Computed values

Compound & System & Functional & Remark & Vertical level above valence band of amorphous Si3N4 (charge +2 to +1) [eV] & Relaxation energy after the vertical transition (charge +2 to +1) [eV] & Mass-weighted displacement ΔQ between the charge states (+2/+1) [amu^½ Å] \\
\hline
an O vacancy near the interface of SiO2 on Si3N4 & 0.4 Å into the amorphous Si3N4 from interface 2, at a site bonded to 2 Si & HSE06 & one site in one model; a metastable level; this method missed its lab check; includes rebonding & 3.53 & 2.36 & 7.1 \\